First-principles data

* Ru7Ni (space group Pmmm): BEEF-vdW (remark: doubtful: it includes the strain energy of another functional's geometry) E_form 0.1 eV per atom
* Rb2SrF2I2 (space group I4/mmm): PBEsol+D3 V/N 30 Å3/atom